First-principles data

HISS run on O interstitial near the amorphous HfO2/amorphous Al2O3 interface, 5.1 Å from interface 2 in a-Al2O3, bonded to 2 O for q = +2 and to 3 Al for q = -2, EF at the VBM of a-HfO2, relative to O2 molecules (remark: one site in one model; the defect moves or rebonds away from this site; not checked against measurements) finished: defect formation energy E_f for q = 0 = 1.07 eV, defect formation energy E_f for q = -1 = 3.66 eV
HISS run on interstitial F near the interface of HfO2/SiO2 on Si(001) (model 2), 0.2 Å into the amorphous SiO2 from interface 3, the second interface of SiO2 with HfO2, bonded to 1 Hf at charge -1, Fermi level at the VBM of Si, against F2 molecules (remark: one site in one model; not checked against measurements) finished: defect formation energy E_f for q = -1 = -2.81 eV